First-principles data

Formula; Symmetry; Case; Method; Remark; Result
gas-phase reaction Mo(MeCp)(CO)2(NO) + Si(NH2)4 → Mo(NH2)(CO)2(NO) + Si(NH2)3(cyclo[C(CH3)CHCHCHCH]); -; "second reactant: a molecular model of an amino group; surface modeled: silicon nitride"; ωB97M-V//ωB97X-D3(BJ); "not checked against measurements; another of the model's groups binds in the highest saddle, which may lie too low"; enthalpy of the singlet transition state for step 1 of 2 relative to the separated reactants at 298 K 154.7 kJ/mol
amorphous In-Ga-Zn oxide (In:Ga:Zn = 1:1:2); -; "Ga atom (neighbours O at 1.87, 1.87 and 1.87 Å; nearest metal Ga at 2.90 Å; 1.61 Å from the defect) with the most spin in its sphere at an O vacancy (charge +1; the missing O was bonded to 2 Ga and 1 Zn; nearest metals Ga at 1.6 Å, Ga at 2.0 Å, Zn at 2.3 Å, Zn at 3.5 Å and Ga at 3.6 Å)"; HSE06 on r2SCAN geometries; "not checked against measurements; a learned potential made the glass; this method's Ga and In couplings were 30 to 70% too small in two measured radicals; the isotropic part lacks core polarization; this form is never the stable one in HSE06"; "a_iso for ⁶⁹Ga 1829 MHz; smallest-magnitude principal value of the ⁶⁹Ga hyperfine tensor 1755 MHz; ⁶⁹Ga hyperfine coupling A_yy (intermediate-magnitude principal value) 1757 MHz; ⁶⁹Ga hyperfine coupling A_zz (largest-magnitude principal value) 1976 MHz"
gas-phase dissociative ionization e⁻ + Zr(NH2)2(NMe2)2 → Zr(NH2)(NMe2)2 + NH2⁺ + 2 e⁻; -; -; B2GP-PLYP-D3(BJ)//ωB97X-D3(BJ); not checked against measurements; thermochemical threshold E_th(0 K) 15.33 eV
Dy-doped anatase TiO₂ with 2 Dy substituting for Ti and 1 oxygen vacancy per 8 formula units; -; most favorable arrangement found, P1 symmetry, no external stress, a ≤ b in the ideal anatase frame; DFT (PBEsol); "the same calculation in r2SCAN+rVV10 missed its lab check; the anatase cell is probably only metastable; the anatase cell is partly reconstructed"; "ω_soft (E ∥ a) 493 cm^-1; soft-mode frequency ω_s in the b direction 119 cm^-1; polar soft-mode frequency ω_SM along c 230 cm^-1; proportion of the ionic dielectric response along a arising from the soft phonon 0.17; fraction of the b-axis ionic permittivity due to the soft mode 0.17; Δε_soft/ε_ion along c 0.12"
CH₃CH₂OH* dissociation to CH₃CH₂O* + H* at the (111) surface of iridium; -; -; r2SCAN+rVV10//rev-vdW-DF2; not checked against measurements; reaction energy with each species adsorbed separately 0.02 eV
dissociative attachment process e + SiHBrI → H⁻ + SiBrI in the gas phase; -; -; B2GP-PLYP-D3(BJ)//ωB97X-D3(BJ); not checked against measurements; thermochemical threshold E_th(0 K) 1.54 eV
gas-phase reaction In(vinyl)3 → In(vinyl)2 + vinyl; -; -; ωB97M(2)//PBE0-D3(BJ); not checked against measurements; bond-breaking enthalpy at 298 K 309.3 kJ/mol
SiO2 on the polar faces of Al0.25Ga0.75N; -; "N atom (bonded to 1 Al at 1.90 Å and 3 Ga at 1.95 to 1.96 Å; 5.9 Å into the Al0.25Ga0.75N from the interface at the N face (000-1) of Al0.25Ga0.75N) in a stack"; hybrid DFT (HSE06); one small model of the interface; q_N (IAO, ground state) -0.91 e
(0001)-oriented 4H-SiC with an otherwise H-saturated surface; -; "reaction CH3* + H* → CH2* + H2(g) (elimination from an adsorbed fragment; the group's H leaves with the other site's H, and its C atom bonds to that site) at two neighbouring top atoms (Si-CH3 and Si-H), simulation cell of area 0.98 nm²"; r2SCAN+rVV10; -; "zero-point correction to the activation barrier -0.17 eV; zero-point correction to the reaction energy (to the separated products) -0.25 eV"
Li2AgIn; F-43m; -; DFT (r2SCAN); not checked against measurements; product of bulk resistivity and electron mean free path, ρ₀λ, for constant mean free path 9.79 ×10⁻¹⁶ Ω m²
gas-phase dissociative ionization e⁻ + In(EtCp)Me → In(EtCp) + CH3⁺ + 2 e⁻; -; -; PBE0-D3(BJ)//ωB97X-D3(BJ); not checked against measurements; thermochemical threshold E_th(0 K) 10.26 eV
gaseous Sc(NH2)2⁻; -; singlet, anion of: diamidoscandium; PBE0-D3(BJ)//ωB97X-D3(BJ); -; E(triplet) − E(singlet) 0.45 eV
rearranged bare monoclinic HfO₂(001) after adsorption of 11.4 HF/nm²; -; cell area 1.05 nm²; r2SCAN+rVV10; a rebuilt layer, which a real surface needn't reach; vacuum level shift relative to the unmodified surface, referenced to the electrostatic potential deep in the slab -1.06 eV
an adlayer of Cp on Si-terminated TiSi(210) (axes b < c < a); -; 0.97 nm² cell; RPBE//rev-vdW-DF2; "not checked against measurements; the surface itself rearranges"; "ΔE_f per adsorbate at 2.1 nm^-2 vs. CH₄(g) and H₂(g), mean 6.28 eV; ΔE_f per adsorbate at 3.1 nm^-2 vs. CH₄(g) and H₂(g), mean 6.67 eV; ΔE_f per adsorbate at 4.1 nm^-2 vs. CH₄(g) and H₂(g), mean 6.93 eV"
gaseous InHBr2⁺; -; doublet, cation of: dibromohydridoindium; ωB97X-D3(BJ); -; "q_Hirshfeld(In) 0.78 e; q_Hirshfeld(H) 0.00 e; Hirshfeld partial charge on each bromine atom 0.11 e; In Hirshfeld spin population 0.01; H Hirshfeld spin population 0.00; Hirshfeld spin population per Br atom 0.50"
amorphous In-Ga-Zn oxide (In:Ga:Zn = 1:3:6); -; "Zn atom (neighbours O at 1.83, 1.85 and 1.91 Å; nearest metal Zn at 3.07 Å; 2.56 Å from the defect) at an O vacancy (charge +2; the missing O was bonded to 1 Ga and 3 Zn; nearest metals Zn at 2.2 Å, Ga at 2.5 Å, Zn at 2.6 Å, Zn at 2.7 Å and Zn at 3.4 Å)"; DFT (r2SCAN); "such values missed their lab check; a learned potential made the glass"; "C_Q (e²qQ/h) of ⁶⁷Zn 57.6 MHz; η_Q 0.36"